| formula | space group | case | theory | result |
|---|---|---|---|---|
| Sb2AlAs3 | P-3m1, No. 164 | - | DFT-LDA | density of states N(E) averaged over approximately EF ± 0.2 eV 0.379 states/eV per atom |
| L12 NbRh3 | - | (111)-plane biaxial strain: -1% | r²SCAN | density of states N(E) averaged over approximately EF ± 0.2 eV 0.515 states/eV per atom; mean Fermi velocity ⟨vF⟩ 5.594 10⁵ m/s; ⟨σ∥⟩ (tension positive) -6.337 GPa |
| TaRhPt | P63/mmc | on the lattice of TaRhCo | DFT-LDA | density of states N(E) averaged over approximately EF ± 0.2 eV 0.498 states/eV per atom |
| trigonal barium silicide | - | P = 2 GPa | r²SCAN | density of states N(E) averaged over approximately EF ± 0.2 eV 0.306 states/eV per atom; modulus of rigidity (Hill average) 44.81 GPa; aggregate Young's modulus Y (VRH) 109.0 GPa; elastic modulus C11 135.4 GPa; elastic modulus C12 40.01 GPa; elastic modulus C13 35.68 GPa |